Calculated properties

Compound; Space group; System; Theory; Remark; Average outward displacement of the defect's nearest neighbors [Å]; Displacement d_max of the most displaced host atom [Å]
ScAuGa; P-6m2; neutral Au-on-Sc antisite (site 2 of 2), 36-atom cell; r²SCAN; -; -0.011; 0.042
TiRhP; P31m; neutral Ti-on-Rh antisite, 27-atom cell; r²SCAN; -; 0.042; 0.164
RuCu3Al8 intermetallic; Pm-3m, no. 221; neutral aluminum on the copper site, supercell of 24 atoms; r²SCAN; -; 0.118; 0.119
zirconium tin platinum selenide (Zr2SnPtSe8); P3m1, no. 156; neutral selenium-site vacancy (site 8 of 8), supercell of 36 atoms; r²SCAN+D3(BJ); -; -0.001; 0.088
Ni7Sn8 intermetallic; P2/m, no. 10; neutral tin-site vacancy (next to 5 Ni and 1 Sn), supercell of 30 atoms; r²SCAN; -; 0.088; 0.221
lanthanum platinum germanide (La3Pt4Ge2); C2/m, no. 12; neutral lanthanum-site vacancy (site 1 of 2), supercell of 27 atoms; PBEsol; doubtful: the cell's symmetry or starting geometry may have kept it from a lower structure; -0.330; 0.885
francium lead fluoride (FrPbF3); R3c, no. 161; neutral francium-site vacancy, supercell of 30 atoms; r²SCAN; -; 0.266; 0.435
calcium yttrium silver sulfide (Ca3Y3AgS8); R-3m, no. 166; neutral silver on the yttrium site, supercell of 30 atoms; r²SCAN; -; 0.073; 0.372